Calculated properties

compound, space group, method, result
CoBaO2, "P3121, No. 152", HSE06, calculated direct band gap 2.76 eV
C12H12Cl4N2Pt, "P-1, No. 2", HSE06, calculated direct band gap 2.09 eV; calculated E_g^SOC 1.80 eV; calculated lowest direct bandgap including spin-orbit interaction 1.82 eV
BiSrRbCl6, "P-31c, No. 163", HSE06, calculated direct band gap 5.36 eV; calculated E_g^SOC 4.05 eV; calculated lowest direct bandgap including spin-orbit interaction 4.07 eV
CrCa2O4, "Pna21, No. 33", HSE06, calculated direct band gap 3.64 eV